Computed values

crystal; space group; functional; result
tetragonal SrTcMnP2; I-4m2, no. 119; r²SCAN; "quadrupole coupling size (Tc) 7.90 MHz; highest NQR line (Tc) 1.32 MHz; field gradient Vzz (Mn) 4.81 ×10²¹ V/m²; field gradient's asymmetry (Mn) 0.00; quadrupole coupling size (Mn) 38.4 MHz; highest NQR line (Mn) 11.5 MHz"
monoclinic C9H5ClFNO2S; P2_1/c, no. 14; r²SCAN+rVV10; "quadrupole coupling size (S) 11.5 MHz; highest NQR line (S) 5.77 MHz; field gradient Vzz (Cl) 32.9 ×10²¹ V/m²; field gradient's asymmetry (Cl) 0.11; quadrupole coupling size (Cl) 65.1 MHz; highest NQR line (Cl) 32.6 MHz"
tetragonal MgIrIn4; I4/mcm, no. 140; r²SCAN; "quadrupole coupling size (In) 214 MHz; highest NQR line (In) 34.1 MHz"
monoclinic Sn(OH)Br; C2/m, no. 12; r²SCAN+rVV10; "quadrupole coupling size (Br) 93.2 MHz; highest NQR line (Br) 49.5 MHz"
tetragonal Sr2Cu3ZnGe4; P-4m2, no. 115; r²SCAN; "quadrupole coupling size (Zn) 4.09 MHz; highest NQR line (Zn) 1.23 MHz"
monoclinic Ba2Bi2CuZnF14; C2/c, no. 15; r²SCAN+U; "quadrupole coupling size (Bi) 177 MHz; highest NQR line (Bi) 28.6 MHz; field gradient Vzz (Cu) -22.3 ×10²¹ V/m²; field gradient's asymmetry (Cu) 0.15; quadrupole coupling size (Cu) 119 MHz; highest NQR line (Cu) 59.6 MHz"
orthorhombic Pd8AlGe2; Immm, no. 71; r²SCAN; "quadrupole coupling size (Ge) 15.7 MHz; highest NQR line (Ge) 2.60 MHz"
tetragonal Zr4NiGe; P4/mcc, no. 124; r²SCAN; "quadrupole coupling size (Ni) 8.89 MHz; highest NQR line (Ni) 4.44 MHz; field gradient Vzz (Ge) 13.4 ×10²¹ V/m²; field gradient's asymmetry (Ge) 0.00; quadrupole coupling size (Ge) 63.4 MHz; highest NQR line (Ge) 10.6 MHz"
monoclinic HfZrNiAs; P2_1/m, no. 11; r²SCAN; "quadrupole coupling size (Zr) 10.3 MHz; highest NQR line (Zr) 3.07 MHz; field gradient Vzz (Ni) -4.28 ×10²¹ V/m²; field gradient's asymmetry (Ni) 0.15; quadrupole coupling size (Ni) 16.8 MHz; highest NQR line (Ni) 8.41 MHz"
tetragonal MgNiF4; I4_1md, no. 109; r²SCAN+U; "quadrupole coupling size (Ni) 4.15 MHz; highest NQR line (Ni) 2.08 MHz"
monoclinic CrNbS4; P2/m, no. 10; r²SCAN+rVV10; "quadrupole coupling size (Nb) 39.3 MHz; highest NQR line (Nb) 5.99 MHz"
Na2CaZnAs2; Pmc21; r²SCAN; "quadrupole coupling size (Zn) 9.13 MHz; highest NQR line (Zn) 2.47 MHz"
hexagonal SrMgAu; P-62m, no. 189; r²SCAN; "quadrupole coupling size (Mg) 4.24 MHz; highest NQR line (Mg) 1.21 MHz"
orthorhombic SrCaCdAsP; Cmc2_1, no. 36; r²SCAN+rVV10; "quadrupole coupling size (As) 83.7 MHz; highest NQR line (As) 41.9 MHz; field gradient Vzz (P) 4.96 ×10²¹ V/m²; field gradient's asymmetry (P) 0.44"
trigonal CaGeSeO6; P-31c, no. 163; r²SCAN; "quadrupole coupling size (O) 8.54 MHz; highest NQR line (O) 2.37 MHz"
MoGe; P213; r²SCAN; "quadrupole coupling size (Ge) 38.1 MHz; highest NQR line (Ge) 6.35 MHz"
tetragonal MgPd9Ga2; P4/mmm, no. 123; r²SCAN; "quadrupole coupling size (Ga) 1.72 MHz; highest NQR line (Ga) 0.861 MHz"
LaPd2In; Pmma; r²SCAN; "quadrupole coupling size (In) 195 MHz; highest NQR line (In) 31.6 MHz"
tetragonal Ca2RuZnN; P4/mmm, no. 123; r²SCAN; "quadrupole coupling size (Ru) 222 MHz; highest NQR line (Ru) 66.5 MHz; field gradient Vzz (Zn) -3.01 ×10²¹ V/m²; field gradient's asymmetry (Zn) 0.00; quadrupole coupling size (Zn) 8.87 MHz; highest NQR line (Zn) 2.66 MHz"
LaMgAuP2; P3m1; r²SCAN; "quadrupole coupling size (Mg) 1.99 MHz; highest NQR line (Mg) 0.596 MHz"
monoclinic NaTi2Cl7; P2_1/m, no. 11; r²SCAN+U+rVV10; "quadrupole coupling size (Ti) 35.2 MHz; highest NQR line (Ti) 7.54 MHz"
orthorhombic KHg(CN)2I; Cmcm, no. 63; r²SCAN+rVV10; "quadrupole coupling size (I) 182 MHz; highest NQR line (I) 52.1 MHz"
trigonal Pt2InS3; P-3m1, no. 164; r²SCAN; "quadrupole coupling size (S) 7.97 MHz; highest NQR line (S) 4.13 MHz"
hexagonal CaGaAl; P-6m2, no. 187; r²SCAN; "quadrupole coupling size (Ga) 37.0 MHz; highest NQR line (Ga) 18.5 MHz; field gradient Vzz (Al) 2.35 ×10²¹ V/m²; field gradient's asymmetry (Al) 0.00; quadrupole coupling size (Al) 8.34 MHz; highest NQR line (Al) 2.50 MHz"
Cs2RbVOF5; I4mm; r²SCAN+U; "quadrupole coupling size (Rb) 1.73 MHz; highest NQR line (Rb) 0.865 MHz; field gradient Vzz (V) 0.78 ×10²¹ V/m²; field gradient's asymmetry (V) 0.00; quadrupole coupling size (V) 0.975 MHz; highest NQR line (V) 0.209 MHz"
orthorhombic NiGe; Pnma; r²SCAN; "quadrupole coupling size (Ge) 30.1 MHz; highest NQR line (Ge) 4.68 MHz"
orthorhombic BaCu(SeO3)2; Pmn2_1, no. 31; r²SCAN+U; "quadrupole coupling size (Cu) 87.0 MHz; highest NQR line (Cu) 43.5 MHz"
orthorhombic Sc2Rh5Ge; Pbam, no. 55; r²SCAN; "quadrupole coupling size (Ge) 26.8 MHz; highest NQR line (Ge) 4.20 MHz"
Sc2Ni2Ga; C2/c; r²SCAN; "quadrupole coupling size (Ni) 19.1 MHz; highest NQR line (Ni) 9.56 MHz; field gradient Vzz (Ga) -4.74 ×10²¹ V/m²; field gradient's asymmetry (Ga) 0.43; quadrupole coupling size (Ga) 19.6 MHz; highest NQR line (Ga) 10.1 MHz"
orthorhombic BaPd2Ga2Al; Cmcm, no. 63; r²SCAN; "quadrupole coupling size (Pd) 80.3 MHz; highest NQR line (Pd) 24.0 MHz; field gradient Vzz (Ga) -8.03 ×10²¹ V/m²; field gradient's asymmetry (Ga) 0.22; quadrupole coupling size (Ga) 33.2 MHz; highest NQR line (Ga) 16.7 MHz"
monoclinic RbNI; P2_1/c, no. 14; r²SCAN+rVV10; "quadrupole coupling size (N) 5.54 MHz; highest NQR line (N) 4.16 MHz; field gradient Vzz (I) -1.08 ×10²¹ V/m²; field gradient's asymmetry (I) 0.63; quadrupole coupling size (I) 18.0 MHz; highest NQR line (I) 5.07 MHz"
tetragonal NdRu2Ge2; I4/mmm, no. 139; r²SCAN; "quadrupole coupling size (Ge) 38.1 MHz; highest NQR line (Ge) 6.35 MHz"